Computed values

Calculations on Cd4Hg2S3Se3 [P1] with r2SCAN yield a unit-cell parameter a of 4.269 Å, a b lattice parameter of 6.955 Å and a cell parameter along the c axis of 11.28 Å.